Simulation summary

When a two-dimensional (2D) nanosheet of Ge2O3 (R-3, no. 148) (2-layer slab) is calculated with r2SCAN+rVV10, the hole conductivity effective mass (directional harmonic mean) is 1.485 m_e.